DFT results

* one substitutional Pd at a first-layer Si site on Si/Ti-terminated TiSi2(131) (C54 structure), crystal axes a, b, c in order of increasing length: r²SCAN+rVV10 on rescaled rev-vdW-DF2 geometries (remark: the same calculation in rev-vdW-DF2 missed its lab check on pure metals) Pd_Si defect formation energy with chemical potentials from solid Pd and solid Si 0.42 eV, segregation energy relative to the equivalent site 4.6 Å below the surface (negative if this site is favored) -0.84 eV
* Sc substituting for one Si atom in the outermost layer of the Ru/Si-terminated CsCl-type RuSi(110) surface: r²SCAN+rVV10 on rescaled rev-vdW-DF2 geometries (remark: the same calculation in rev-vdW-DF2 missed its lab check on pure metals) Sc_Si defect formation energy with chemical potentials from solid Sc and solid Si -1.04 eV, segregation energy relative to the equivalent site 4.2 Å below the surface (negative if this site is favored) -0.24 eV
* one Rh dopant at a first-layer Cu lattice site of the Cu(110) slab: BEEF-vdW on rescaled rev-vdW-DF2 geometries (remark: the same calculation in rev-vdW-DF2 missed its lab check on pure metals) Rh_Cu defect formation energy with chemical potentials from solid Rh and solid Cu 0.53 eV, segregation energy relative to the equivalent site 3.7 Å below the surface (negative if this site is favored) 0.65 eV
* TiSi(210) slab with one I atom substituted at the Ti site 3.1 Å below its Si/Ti-terminated surface, lattice constants b < c < a, I shifts off the site in the relaxed structure: r²SCAN+rVV10 on rescaled rev-vdW-DF2 geometries (remark: the same calculation in rev-vdW-DF2 missed its lab check on pure metals; metastable, as a structure with a displaced host atom lies lower) substitution energy of I for Ti (I referenced to gas-phase HI minus ½ H2, Ti to solid Ti) 5.76 eV, segregation energy relative to the equivalent site 5.1 Å below the surface (negative if this site is favored) -1.14 eV
* single Pd_Mo defect on a site 4.0 Å under the stepped (321) surface of Mo: rev-vdW-DF2 (remark: this method missed its lab check on pure metals) Pd_Mo defect formation energy with chemical potentials from solid Pd and solid Mo 0.79 eV
* single Mg_Rh defect on a site 2.2 Å under the stepped (211) surface of Rh: RPBE on rescaled rev-vdW-DF2 geometries (remark: the same calculation in rev-vdW-DF2 missed its lab check on pure metals) Mg_Rh defect formation energy with chemical potentials from solid Mg and solid Rh -1.03 eV, segregation energy relative to the equivalent site 4.5 Å below the surface (negative if this site is favored) -0.41 eV
* Ni in place of one Ru atom in the top plane of the Ru(10-11) surface: rev-vdW-DF2 (remark: this method missed its lab check on pure metals) Ni-for-Ru replacement energy (reference states: ferromagnetic solid for Ni, elemental solid for Ru) -0.27 eV, segregation energy relative to the equivalent site 4.4 Å below the surface (negative if this site is favored) -0.64 eV
* Zr substituting for one Ir atom at a depth of 0.8 Å in Si-terminated IrSi(011), axis convention b < a < c: rev-vdW-DF2 (remark: this method missed its lab check on pure metals) Zr_Ir defect formation energy with chemical potentials from solid Zr and solid Ir -0.01 eV
* Pd_Ni defect 4.2 Å beneath the Al/Ni-terminated (110) surface of NiAl: r²SCAN+rVV10 on rescaled rev-vdW-DF2 geometries (remark: the same calculation in rev-vdW-DF2 missed its lab check on pure metals) substitution energy ΔE_sub (Pd source: solid Pd, Ni sink: bulk ferromagnetic Ni) -0.16 eV
* substitutional Ga on the Ta site 0.9 Å below the N-terminated ε-TaN(10-11) surface: rev-vdW-DF2 (remark: this method missed its lab check on pure metals; metastable, as a structure with a displaced host atom lies lower) formation energy of substitutional Ga at the Ta site relative to GaH3(g) − 3/2 H2(g) and Ta(s) 0.88 eV, segregation energy relative to the equivalent site 3.3 Å below the surface (negative if this site is favored) -1.02 eV
* Zr substituting for one Si atom in the first atomic plane of the Si-terminated (011) surface of RhSi in the MnP-type structure, axis convention b < a < c: r²SCAN+rVV10 on rescaled rev-vdW-DF2 geometries (remark: the same calculation in rev-vdW-DF2 missed its lab check on pure metals) Zr_Si defect formation energy with chemical potentials from solid Zr and solid Si 0.25 eV
* one substitutional nickel atom on the molybdenum sublattice 4.6 Å below the hexagonal MoSi2(10-11) surface terminated by silicon: rev-vdW-DF2 (remark: this method missed its lab check on pure metals) Ni-for-Mo replacement energy (reference states: ferromagnetic solid for Ni, elemental solid for Mo) 1.62 eV
* Ir substituting for one Ti atom at a depth of 1.3 Å in Al-terminated Al3Ti(110): RPBE on rescaled rev-vdW-DF2 geometries (remark: the same calculation in rev-vdW-DF2 missed its lab check on pure metals) Ir_Ti defect formation energy with chemical potentials from solid Ir and solid Ti -0.27 eV, segregation energy relative to the equivalent site 4.0 Å below the surface (negative if this site is favored) 0.04 eV
* one fluorine atom replacing a host atom 1.7 Å beneath the (100) face of ferromagnetic nickel: RPBE on rescaled rev-vdW-DF2 geometries (remark: the same calculation in rev-vdW-DF2 missed its lab check on pure metals; metastable, as the impurity lies over 1 eV lower away from the site) substitution energy with F referenced to HF(g) − ½ H2(g) and Ni to ferromagnetic bulk Ni 3.28 eV, segregation energy relative to the equivalent site 5.2 Å below the surface (negative if this site is favored) 0.06 eV
* substitutional Na on the W site in amorphous W50Si20N30, mean value over the sites sampled: DFT-r2SCAN (remark: not checked against measurements; a learned potential made the glass) E_sub with μ_Na and μ_W set to the bulk elements 1.39 eV
* Rh in place of one Si atom 4.4 Å below the Co/Si-terminated CoSi(100) surface: r²SCAN+rVV10 on rescaled rev-vdW-DF2 geometries (remark: the same calculation in rev-vdW-DF2 missed its lab check on pure metals; the slab may have a lower magnetic state; the clean slab may be magnetic) Rh_Si defect formation energy with chemical potentials from solid Rh and solid Si 2.44 eV